{"formula": "N substituting for O in a stack of amorphous HfO2 sandwiched between Ti3AlC(001) electrodes", "case": "in a-HfO2, 8.8 Å from the outermost atomic plane of the electrode at interface 1, coordinated by 3 Hf, 7.2×10¹³ cm⁻²", "xc": "HSE06", "remark": "one site in one model; run without spin", "charge state at the electrode's Fermi level [e]": -1, "number of Bader electrons that the electrode gains from the defect": -0.16, "length of the N atom's shortest bond, to Hf [Å]": 2.13, "Bader charge of the N atom [e]": -1.81}
{"formula": "IGZO", "sg": "No. 10", "case": "Si atom occupying a Ga lattice site neighboring a N atom occupying an O lattice site, ordered Ga/Zn rows, defect charge +2, site: O, nearest neighbors: 2 × Ga at 1.90 Å, 2 × Zn at 1.99–2.34 Å", "xc": "r²SCAN", "remark": "such values missed their lab check, which had only other elements", "initial-state In 3d binding-energy shift from the perfect crystal (one atom 4.1 Å from the defect's centre) [eV]": 0.93}
{"formula": "α-cristobalite SiO2(101) with 4.9 F per nm², after replacing 1.8 O per nm² by 2 F each", "case": "1.63 nm² cell", "xc": "r2SCAN+rVV10", "mean Bader charge (added F bonded to 1 Si) [e]": -0.86, "mean F-Si bond length (added F bonded to 1 Si) [Å]": 1.573}
{"formula": "tungsten-doped monoclinic HfO2, S.G. P21/c, cation-site fractions 12.5% W and 6.25% compensating vacancies", "case": "fully relaxed, single Hf26W4O64 SQS", "xc": "r²SCAN", "remark": "not checked against measurements", "theoretical band gap (counting any defect levels) [eV]": 3.09}
{"formula": "hydroxylated (-111) surface of monoclinic ZrO2, bearing 4.5 bridging OH groups per square nanometre", "case": "reaction O-H* + ZrCp(NMe2)3 → O-Zr(NMe2)3* + CpH (first ligand exchange), 1.33 nm² surface cell", "xc": "ωB97M-V//r2SCAN+rVV10", "remark": "r2SCAN+rVV10 missed its lab check on barriers; a higher saddle may lie on the way; the saddle covers only a later part of the step", "activation barrier (from the start of the path) [eV]": 0.44, "transition-state energy (relative to the separated reactants) [eV]": -2.23, "reverse barrier (from the adsorbed products) [eV]": 0.97, "overall barrier (largest rise from any state to a later one, desorption included) [eV]": 0.77}
{"formula": "bond scission of adsorbed SiCH3 that gives CH3* and Si* on molybdenum (110)", "xc": "rev-vdW-DF2", "remark": "this method missed its lab check", "activation barrier from the adsorbed reactant [eV]": 1.19}
{"formula": "uncovered W(100) substrate", "case": "one impact of a neutral 8 eV He atom, incident along the normal, on a line that passes 1.87 Å from W at the top and 1.94 Å from W at the top, slab at 0 K", "xc": "r2SCAN molecular dynamics", "remark": "not checked against measurements; one trajectory, not a mean", "number of the slab's bonds left broken": 0.00}
{"formula": "nitrogen substituting for oxygen in amorphous indium gallium zinc oxide (In:Ga:Zn = 2:1:2)", "case": "where the host O had one 1.98 Å bond to Zn and two bonds to In of 2.08 and 2.09 Å", "xc": "DD-PBE0", "remark": "a learned potential made the glass; not checked against measurements, and a related check on crystals missed; a single hole may be bound too weakly; one site in one model", "transition level below conduction band (+1/0) [eV]": 1.28, "transition level below conduction band (0/-1) [eV]": 0.87, "transition level above valence band (+1/0) [eV]": 1.79, "transition level above valence band (0/-1) [eV]": 2.20}